r²SCAN gives skutterudite iridium triantimonide (at 300 K) an upper cut-off frequency enclosing 50% of the integrated spectral thermal conductivity κ(ω) of 42 cm⁻¹ and an upper cut-off frequency enclosing 90% of the integrated spectral thermal conductivity κ(ω) of 111 cm⁻¹. r²SCAN predicts that V6WFe [Amm2] has a shear elastic modulus of 65.8 GPa. r²SCAN predicts that K2SrV4O12 [P4/nbm] (at 300 K) has a lattice contribution to the thermal conductivity parallel to a of 1.2 W/(m K), a b-direction phonon thermal conductivity kph of 1.2 W/(m K) and a c-axis lattice thermal conductivity of 1.7 W/(m K). r²SCAN gives Sc2(CN2)3 (scandium carbodiimide) [R-3c, No. 167] (at 600 K) an upper cut-off frequency enclosing 50% of the integrated spectral thermal conductivity κ(ω) of 76 cm⁻¹ and an upper cut-off frequency enclosing 90% of the integrated spectral thermal conductivity κ(ω) of 254 cm⁻¹. r²SCAN predicts that the 197Au Mössbauer spectrum of Hf3AuN [Cmcm] has an Au quadrupole splitting of 3.96 mm/s, a Vzz(Au) of 35.6 ×10²¹ V/m² and an EFG asymmetry parameter η at the Au site of 0.55. r²SCAN with HSE06 band edges gives a Ho-for-Na substitution in rubidium sodium thulium fluoride RbNa2TmF6 [R3, No. 146] (site 3a at 0 0 0.22) (remark: 4f levels left out) an ε(2+/+) − Ev of 6.94 eV, an Ec − ε(2+/+) of 1.58 eV, an ε(+/0) − Ev of 6.98 eV and an Ec − ε(+/0) of 1.54 eV. r²SCAN+SOC gives KTlTcCl6 [P-31c] an orbital moment per Tc atom (M ∥ c) of -0.023 Bohr magnetons and an orbital moment μL of Tc with magnetisation parallel to [1 −1 0] of -0.023 Bohr magnetons. r²SCAN+rVV10 predicts that the cesium gold bromide CsAuBr6 [P-1, No. 2] has a Vzz(Au) of -4.74 ×10²¹ V/m² and an EFG asymmetry parameter η at the Au site of 0.17. r²SCAN gives intermetallic Ca2CuAu [P21/m, No. 11] a Vzz(Au) of 15.1 ×10²¹ V/m² and an EFG asymmetry parameter η at the Au site of 0.71. r²SCAN gives intermetallic SrAu4 [I4/mmm, No. 139] a size of the Au NMR quadrupolar coupling CQ of 241 MHz and a highest Au NQR frequency of 121 MHz. r²SCAN gives Y6VBi2 [P-62m] a mean spins by Hirshfeld partitioning (V) of 2.74 μB. r²SCAN predicts that intermetallic NiRhIr2 [I-4m2, No. 119] has a ΘCW of 164 K. r²SCAN predicts that the strontium calcium nitride SrCaN4 [C2, No. 5] has an rms vibrational amplitude of Sr in the a direction at 298 K of 0.083 Å, an RMS atomic displacement (Sr, b axis, 298 K) of 0.081 Å, an rms vibrational amplitude of strontium in the c direction at 298 K of 0.086 Å, an rms vibrational amplitude of Ca in the a direction at 298 K of 0.093 Å, an RMS atomic displacement (Ca, b axis, 298 K) of 0.095 Å and an rms vibrational amplitude of calcium in the c direction at 298 K of 0.088 Å. r²SCAN predicts that MgZrPt [Pnma] has a Vzz(Pt) of 11.3 ×10²¹ V/m² and an EFG asymmetry parameter η at the Pt site of 0.79. r²SCAN+SOC predicts that SrAlCmO4 [I4mm, No. 107] has a magnetocrystalline anisotropy constant of 1.49 MJ/m³ and a magnetocrystalline anisotropy (MCA) of 0.80 meV per magnetic atom. r²SCAN gives the 193Ir Mössbauer spectrum of SrIr3Al2 [P6/mmm] an Ir quadrupole splitting of -3.17 mm/s, a Vzz(Ir) of -19.9 ×10²¹ V/m² and an EFG asymmetry parameter η at the Ir site of 0.44. r²SCAN with HSE06 band edges gives a Cl-for-O substitution in NbO(AsO4) [P4/n, No. 85] (site 2c at 0.25 0.25 0.73, in the growth that favours it most) (remark: further charges may be stable) a defect formation energy of the +1 charge state for EF at the valence band edge of -1.54 eV. r²SCAN+rVV10 predicts that Ga2Te3 (gallium(III) telluride) [Imm2, No. 44] has an rms vibrational amplitude of Ga in the a direction at 298 K of 0.124 Å, an RMS atomic displacement (Ga, b axis, 298 K) of 0.117 Å, an rms vibrational amplitude of gallium in the c direction at 298 K of 0.125 Å, an rms vibrational amplitude of Te in the a direction at 298 K of 0.133 Å, an RMS atomic displacement (Te, b axis, 298 K) of 0.115 Å and an rms vibrational amplitude of tellurium in the c direction at 298 K of 0.117 Å. r²SCAN+SOC predicts that mobile holes (h⁺) in 6H-zinc sulfide has an absolute Seebeck coefficient S(T = 900 K) at doping level N = 1e+21 cm⁻³ of 155 μV/K. r²SCAN predicts that Ba2As6O11 [P1, No. 1] has an rms vibrational amplitude of Ba in the a direction at 298 K of 0.110 Å, an RMS atomic displacement (Ba, b axis, 298 K) of 0.101 Å, an rms vibrational amplitude of barium in the c direction at 298 K of 0.131 Å, an rms vibrational amplitude of As in the a direction at 298 K of 0.104 Å, an RMS atomic displacement (As, b axis, 298 K) of 0.113 Å and an rms vibrational amplitude of arsenic in the c direction at 298 K of 0.117 Å. HSE predicts that the copper cobalt oxide Cu3Co4O12 [Im-3, No. 204] has a computed VBM–CBM gap of 0.6 eV. r²SCAN predicts that Ra2EuBiO6 [C2/m] (remark: One compound that might be among its lowest competing phases, Ra3Eu4O9 (structure by analogy, space group R3, with 16 atoms in its primitive cell), went uncalculated, so the energy above the hull may be too low) has an energy above the ground-state hull of 0.0 meV/atom. r²SCAN+rVV10 predicts that the Mössbauer hyperfine parameters of 197Au in manganese gold bromide MnAuBr6 [C2/m, No. 12] has an Au quadrupole splitting of 0.49 mm/s, a Vzz(Au) of 4.64 ×10²¹ V/m² and an EFG asymmetry parameter η at the Au site of 0.13. r²SCAN with HSE06 band edges predicts that an Al-for-Ge substitution in Sr2GeO4 (strontium orthogermanate) [Pna21, No. 33] (site 4a at 0.24 0.72 0.49, in the growth that favours it most) has a formation energy (EF = Eg/2) of -0.11 eV. r²SCAN predicts that intermetallic Hf2VPt [P4/mmm, No. 123] has a Vzz(Hf) of 1.26 ×10²¹ V/m², a size of the Hf NMR quadrupolar coupling CQ of 103 MHz and a highest Hf NQR frequency of 22.1 MHz. r²SCAN with HSE06 band edges gives a W-for-Nb substitution in tetragonal yttrium niobate [I41/a, No. 88] (in the growth that favours it most) a defect formation energy of the +1 charge state for EF at the valence band edge of -3.65 eV, a defect formation energy of the 0 charge state for EF at the valence band edge of 0.54 eV and a defect formation energy of the -1 charge state for EF at the valence band edge of 5.60 eV. r²SCAN gives Ti6O11(OH)2 (hydrogen hexatitanate) [C2/m, No. 12] (at 300 K) a Γ_4ph as a percentage of Γ_total for heat-carrying phonons of 7 and a percentage contribution of tunneling to thermal conductivity of 10. r²SCAN gives intermetallic Dy3Al2 [P42/mnm, No. 136] a Vzz(Al) of 1.36 ×10²¹ V/m², an EFG asymmetry parameter η at the Al site of 0.67, a size of the Al NMR quadrupolar coupling CQ of 4.84 MHz and a highest Al NQR frequency of 1.35 MHz. r²SCAN with HSE06 band edges gives a Ni-for-Mg substitution in schafarzikite-type MgSb2O4 an ε(+/0) − Ev of 0.75 eV. r²SCAN+SOC predicts that the lanthanum iron germanide LaFeGe2 [Cmmm, No. 65] has a magnetocrystalline anisotropy constant of 0.24 MJ/m³ and a magnetocrystalline anisotropy (MCA) of 0.12 meV per magnetic atom. HSE06+SOC gives holes in InGa5As4 [R3m] an absolute Seebeck coefficient S(T = 600 K) at doping level N = 1e+18 cm⁻³ of 0 μV/K and an absolute Seebeck coefficient S(T = 600 K) at doping level N = 1e+19 cm⁻³ of 0 μV/K. Experimentally, Si (Fd-3m) has a defect level above the valence band of 0.17 eV (for Al, donor, interstitial, after irradiation). DD-RSH-CAM gives interstitial Al in diamond cubic Si [Fd-3m] (remark: further charges may be stable) an ε(+/0) − Ev of 1.06 eV and an Ec − ε(+/0) of 0.03 eV.